Computed values

We ran RPBE//r²SCAN+rVV10 on the reaction Y* + 3 F* + 3 CH4(g) → Y vacancy + Y(CH3)3(g) + 3 HF(g) at a top Y atom (originally bonded to 8 F) on YF3(010) (periodic surface cell, 1.66 nm² in area) (remark: r2SCAN+rVV10 missed its lab check on which materials etch) and found that its energy of the overall reaction per atom removed is 11.57 eV.

When the reaction Al* + 3 F* + 2 HCl(g) → Al vacancy + AlFCl2(g) + 2 HF(g) at a top Al atom (originally bonded to 5 F) on alpha-AlF3(11-20) (periodic surface cell, 1.39 nm² in area) is calculated with ωB97M-V//r²SCAN+rVV10 (remark: r2SCAN+rVV10 missed its lab check on which materials etch), the energy of the overall reaction per atom removed is 4.49 eV.

We ran r²SCAN+rVV10 on the etch reaction LaF3(s) + 3 CH4(g) → La(CH3)3(g) + 3 HF(g) of LaF3 bulk (P-3c1) and found that its energy of the overall reaction per atom removed is 13.15 eV.

When the reaction Hf* + 4 F* + CO(g) → Hf vacancy + HfF4(CO)(g) at a top Hf atom (originally bonded to 5 F and 1 O) on amorphous-phase HfO2, θ(F) = 6.7 nm⁻² (periodic surface cell, 1.19 nm² in area) is calculated with HSE06-D3(BJ)//r²SCAN+rVV10 (remark: not checked against measurements; one patch of a glass that a learned potential made; the surface is metastable, as it has a lower form), the energy of the overall reaction per atom removed is 3.67 eV.

We ran ωB97M-V//r²SCAN+rVV10 on the reaction Zr* + 4 F* + 2 Sn(acac)2(g) → ZrF2(acac)2(g) + 2 SnF(acac)(g) at the added Zr atom (originally bonded to 6 F) on β-ZrF4(100) with one extra ZrF4 unit (periodic surface cell, 1.54 nm² in area) (remark: r2SCAN+rVV10 missed its lab check on which materials etch) and found that its energy of the overall reaction per atom removed is 1.15 eV.

When the reaction Hf* + 4 F* + CH4(g) → Hf vacancy + HfF3(CH3)(g) + HF(g) at a top Hf atom (originally bonded to 6 F) on HfF4 in amorphous form (periodic surface cell, 1.39 nm² in area) is calculated with HSE06-D3(BJ)//r²SCAN+rVV10 (remark: r2SCAN+rVV10 missed its lab check on which materials etch; one site of one small amorphous model), the energy of the overall reaction per atom removed is 4.87 eV.

When the reaction Al* + 3 F* + 3 H2(g) → Al vacancy + AlH3(g) + 3 HF(g) at a top Al atom (originally bonded to 4 F and 2 O) on amorphous AlOF (in a rebuilt form of the surface, 1.39 nm² cell) is calculated with HSE06-D3(BJ)//r²SCAN+rVV10 (remark: r2SCAN+rVV10 missed its lab check on which materials etch; one site of one small amorphous model), the energy of the overall reaction per atom removed is 10.09 eV.

When the etch reaction CoCl2(s) + HCOOH(g) → CoCl(HCOO)(g) + HCl(g) of CoCl2 bulk (R-3m) is calculated with rev-vdW-DF2//r²SCAN+rVV10 (remark: only r2SCAN+rVV10 has a lab check's verdict), the energy of the overall reaction per atom removed is 2.22 eV.

When the reaction Al* + 3 F* + 2 CH3OH(g) → Al vacancy + AlF(OCH3)2(g) + 2 HF(g) at a top Al atom (originally bonded to 3 F and 3 O) on fluorinated α-Al2O3(0001), θ(F) = 10.2 nm⁻² (rebuilt surface structure, A_cell = 1.37 nm²) is calculated with ωB97M-V//r²SCAN+rVV10 (remark: r2SCAN+rVV10 missed its lab check on which materials etch; the starting site has a lower form; the surface has many rebuilt forms, and lower ones may exist), the energy of the overall reaction per atom removed is 5.55 eV.

We ran r²SCAN+rVV10 on the reaction Y* + 3 F* + 2 Hacac(g) → Y vacancy + YF(acac)2(g) + 2 HF(g) at a top Y atom (originally bonded to 3 O and 3 F) on surface-fluorinated bixbyite Y2O3(111) (F coverage: 3.1 atoms/nm²) (periodic surface cell, 1.94 nm² in area) (remark: this method missed its lab check on which materials etch) and found that its energy of the overall reaction per atom removed is 7.53 eV.

When the reaction In* + 3 F* + 3 Hhfac(g) → In vacancy + In(hfac)3(g) + 3 HF(g) at a top In atom (originally bonded to 6 F) on InF3(01-12) (periodic surface cell, 1.17 nm² in area) is calculated with r²SCAN+rVV10 (remark: this method missed its lab check on which materials etch), the energy of the overall reaction per atom removed is 3.03 eV.

When the reaction Ga* + 3 F* + 2 Sn(acac)2(g) → GaF(acac)2(g) + 2 SnF(acac)(g) at the added Ga atom (originally bonded to 6 F) on GaF3(01-12) with a single GaF3 unit added (periodic surface cell, 2.01 nm² in area) is calculated with ωB97M-V//r²SCAN+rVV10 (remark: r2SCAN+rVV10 missed its lab check on which materials etch), the energy of the overall reaction per atom removed is 1.33 eV.

When the reaction Zr* + 4 F* + 2 Hacac(g) → Zr vacancy + ZrF2(acac)2(g) + 2 HF(g) at a top Zr atom (originally bonded to 6 F) on β-ZrF4 (-111) facet (periodic surface cell, 1.80 nm² in area) is calculated with r²SCAN+rVV10 (remark: this method missed its lab check on which materials etch), the energy of the overall reaction per atom removed is 2.31 eV.

When the reaction Hf* + 4 F* + 2 SiCl4(g) → Hf vacancy + HfF2Cl2(g) + 2 SiFCl3(g) at a top Hf atom (originally bonded to 6 F) on HfOF2 in amorphous form (periodic surface cell, 1.39 nm² in area) is calculated with HSE06-D3(BJ)//r²SCAN+rVV10 (remark: r2SCAN+rVV10 missed its lab check on which materials etch; one site of one small amorphous model), the energy of the overall reaction per atom removed is 1.92 eV.

When the reaction Zr* + 4 F* + Hacac(g) → Zr vacancy + ZrF3(acac)(g) + HF(g) at a top Zr atom (originally bonded to already come out onto the surface, 6.4 Å from its site, and has 6 F) on ZrO2(-111) (monoclinic, fluorinated surface, 18.0 F/nm²) (rebuilt surface structure, A_cell = 1.33 nm²) is calculated with rev-vdW-DF2//r²SCAN+rVV10 (remark: r2SCAN+rVV10 missed its lab check on which materials etch; the surface has many rebuilt forms, and lower ones may exist; the surface is metastable, as it has a lower form), the energy of the overall reaction per atom removed is 1.89 eV.

When the etch reaction CuCl2(s) + CH4(g) → CuCl(CH3)(g) + HCl(g) of bulk CuCl2 (C2/m) is calculated with RPBE//r²SCAN+rVV10 (remark: only r2SCAN+rVV10 has a lab check's verdict), the energy of the overall reaction per atom removed is 1.95 eV.